We ran r²SCAN on VCs2OF5 [I4mm] and found that its density-of-states mass of conduction electrons is 15 m0, its effective DOS Nc (T = 300 K) is 1.5e+21 cm^-3, its energy separation to the next conduction band is 0.79 eV, its effective mass (holes) is 20 m0, its hole DOS mass mdh is 41 m0 and its hole effective density of states (Nv) at 300 K is 6.6e+21 cm^-3.